{"compound": "hcp Fe", "space_group": "P6₃/mmc, No. 194", "system": "(0001) surface plane", "method": "r²SCAN", "surface energy [J/m2]": 2.3, "expt.": "Fe (Im-3m): mean surface energy = 2.1 J/m² (generally measured just below the melting point)"}
{"compound": "CsK₄BaMg₈Ga₈(NO)F₄₈·2H₂O", "space_group": "P1, No. 1", "system": "(1 1̄ 0) surface plane", "method": "r²SCAN", "surface energy [J/m2]": 0.6}
{"compound": "MnFeSi2", "space_group": "P21", "system": "(010) surface", "method": "r²SCAN", "surface energy [J/m2]": 1.9}
{"compound": "Mn₂Co₄SiAs", "space_group": "P2₁/m, No. 11", "system": "(0 0 1) surface plane", "method": "r²SCAN", "surface energy [J/m2]": 1.7}
{"compound": "ZrTi₃CrMn₃Fe₄", "space_group": "Cm, No. 8", "system": "(1 1 1) surface plane", "method": "r²SCAN", "surface energy [J/m2]": 2.4}
{"compound": "Ag₄TeO₅", "space_group": "P1̄, No. 2", "system": "(1 1 1̄) surface plane", "method": "r²SCAN", "remark": "perhaps lowered by a distortion", "surface energy [J/m2]": 0.5}
{"compound": "Rh₂MnSi", "space_group": "Fm3̄m, No. 225", "system": "(3 3 1) surface plane", "method": "r²SCAN", "surface energy [J/m2]": 1.9}
{"compound": "Fe3Pt4Cu", "space_group": "P4/mmm", "system": "(001) surface", "method": "r²SCAN", "surface energy [J/m2]": 2.1}